Cu3ScS3 [P21/m]
functional: hybrid DFT (HSE06)
calculated smallest direct band-gap energy Eg,dir: 0.76 eV
mass density: 4.67 g/cc
ΔE vs. competing phases: 37 meV/atom
measured: Cu3ScS3 (trigonal, P-3): band gap 1.86 eV (thermal gap from conductivity)

alpha-hexacelsian (BaAl2Si2O8)
functional: DFT (r2SCAN)
calculated smallest direct band-gap energy Eg,dir: 5.74 eV

Cs2P4S11 [C2]
functional: hybrid DFT (HSE06)
calculated smallest direct band-gap energy Eg,dir: 3.53 eV

LiScO2 [R-3m]
functional: r2SCANh
calculated smallest direct band-gap energy Eg,dir: 6.23 eV
mass density: 3.46 g/cc

Co9O8Cl2 [P-4m2]
functional: DFT (r2SCAN)
calculated smallest direct band-gap energy Eg,dir: 0.95 eV

Ni2CrOsO6 [R3]
functional: r2SCAN+U
calculated smallest direct band-gap energy Eg,dir: 1.36 eV

Ba(N3)2 [P21/m]
functional: hybrid DFT (HSE06)
calculated smallest direct band-gap energy Eg,dir: 5.10 eV

TlLu(CO3)2 [P21/m]
functional: PBE0
calculated smallest direct band-gap energy Eg,dir: 6.12 eV
mass density: 5.44 g/cc
ΔE vs. competing phases: 29 meV/atom

K2CaMgBi2 [Pccm]
functional: hybrid DFT (HSE06)
calculated smallest direct band-gap energy Eg,dir: 1.34 eV

ScAsO3 [R-3]
functional: hybrid DFT (HSE06)
calculated smallest direct band-gap energy Eg,dir: 4.76 eV

Eu2MgF6 [P-3m1]
functional: DFT (r2SCAN)
calculated smallest direct band-gap energy Eg,dir: 1.58 eV

CaMg2CdS4 [Pmn21]
functional: hybrid DFT (HSE06)
calculated smallest direct band-gap energy Eg,dir: 3.86 eV

AgBO2 [I-42d]
functional: hybrid DFT (HSE06)
calculated smallest direct band-gap energy Eg,dir: 3.33 eV

Cr2V3O6 [C2/m]
functional: r2SCAN+U
calculated smallest direct band-gap energy Eg,dir: 1.03 eV

LuInF6 [Fm-3m]
functional: PBE0
calculated smallest direct band-gap energy Eg,dir: 8.87 eV
mass density: 4.49 g/cc
ΔE vs. competing phases: -4 meV/atom

NaBaSeF [P4/nmm]
functional: hybrid DFT (HSE06)
calculated smallest direct band-gap energy Eg,dir: 3.77 eV

TlAgOF2 [Pnma]
functional: hybrid DFT (HSE06)
calculated smallest direct band-gap energy Eg,dir: 0.93 eV

Tl6SnI10 [P-31m]
functional: hybrid DFT (HSE06)
calculated smallest direct band-gap energy Eg,dir: 1.18 eV

RbCoO2 [I-42d]
functional: r2SCAN+U
calculated smallest direct band-gap energy Eg,dir: 1.34 eV

YbOCl [P213]
functional: r2SCAN+rVV10
calculated smallest direct band-gap energy Eg,dir: 0.84 eV

MgTcO3 [R-3]
functional: DFT (r2SCAN)
calculated smallest direct band-gap energy Eg,dir: 2.19 eV

Cs2AgLuBr6 [Fm-3m]
functional: hybrid DFT (HSE06)
calculated smallest direct band-gap energy Eg,dir: 4.55 eV
mass density: 4.75 g/cc
ΔE vs. competing phases: 3 meV/atom

NaVO2F2 [I41md]
functional: hybrid DFT (HSE06)
calculated smallest direct band-gap energy Eg,dir: 3.24 eV

Sb2AsS2 [C2/m]
functional: hybrid DFT (HSE06)
calculated smallest direct band-gap energy Eg,dir: 0.88 eV